Computed values

crystal; symmetry; case; measured; method; result
Au2CdSiTe4; I-42m; -; -; N12; volume 30.4 Å³/atom
fcc copper; -; applied [001]–[110] shear of +5.4%; unstrained Cu (Fm-3m): plasma energy = 8.4 eV (300 K, infrared Drude fit); DFT-r2SCAN; "density of states within about 0.2 eV of the Fermi level 0.285 states/eV per atom; mean Fermi velocity 11.41 10⁵ m/s; Drude plasma energy (mean over directions) 9.303 eV; resistivity times mean free path, ρλ (mean over directions) 6.537 10⁻¹⁶ Ω m²; shear stress 5.025 GPa"